Simulation summary

Sr₂Pt₄Ga₃Sn [No. 115], neutral V_{Pt} center (site 1 of 3), 30-atom cell, from the pure elements / DFT (r2SCAN) / ΔEf 1.28 eV
In₇AlP₆As₂ [No. 160], neutral Al_{In} center (site 7 of 7), 48-atom cell, from the pure elements / DFT (r2SCAN) / ΔEf -0.66 eV
Pb₂AlTaO₆ [No. 148], neutral V_{Al} center, 40-atom cell, from the pure elements / hybrid DFT (HSE06) (remark: doubtful: it includes the strain energy of another functional's geometry) / ΔEf 13.32 eV
Sr₃TaTi₂O₉ [No. 164], neutral V_{Sr} center (site 1 of 2), 30-atom cell, from the pure elements / r2SCAN+D3(BJ)-ATM / ΔEf 4.06 eV
Si₁₃C [No. 44], neutral Siᵢ center, 28-atom cell, C-rich / MACE-MPA-0 (machine-learned potential) / ΔEf 0.91 eV
Ta₃VCr₇Al [No. 156], neutral v_{Ta} center (next to 1 Al, 12 Cr and 3 Ta), 36-atom cell, from the pure elements / GAM (remark: doubtful: it includes the strain energy of another functional's geometry) / ΔEf 7.35 eV
CaPd₆In₆ [No. 12], neutral V_{Pd} center (site 1 of 2), 26-atom cell, from the pure elements / hybrid DFT (HSE06) (remark: doubtful: it includes the strain energy of another functional's geometry) / ΔEf 1.76 eV
ZrTiGe₂Te₂ [No. 99], neutral V_{Ge} center, 24-atom cell, from the pure elements / DFT (PBEsol) / ΔEf 1.75 eV